Computed values

r2SCAN predicts that rhombohedral Ga₅Ni₂ in R3̄m (non-spin-polarized) has a theoretical density of 7.21 g/cc, a cohesive energy of 3.58 eV per atom and a density of states at the Fermi energy of 0.34 per eV per atom.
vdW-DF3-opt2 predicts that trigonal Sr₂RaI₂Br₄ in P3̄m1 has a theoretical density of 4.70 g/cc.
r2SCAN+U predicts that CsCo2O4 in I-4 has a theoretical density of 3.83 g/cc and an energy relative to competing phases of 126 meV per atom.
PBE predicts that CaMnP2 in I-42d has a theoretical density of 3.13 g/cc, an energy relative to competing phases of 384 meV per atom, a cohesive energy of 3.68 eV per atom and a density of states at the Fermi energy of 0.27 per eV per atom.